Calculated properties

Compound & Symmetry & Case & Theory & Work function [eV] & expt. \\
\hline
TiAlAs(0 1 0) surface & No. 43 & slab thickness = 8.9 Å & revPBE & 3.72 & - \\
AgCu(0 0 1) surface & No. 12 & slab thickness = 8.6 Å & r2SCAN & 4.41 & - \\
HfSeTe & No. 10 & freestanding sheet, 2 ML & HSEsol & 4.96 & - \\
γ-MoC & P-6m2 & (11-20) surface, 7.2 Å film & PBEsol & 4.31 & MoC (phase not stated): work function = 3.8 eV \\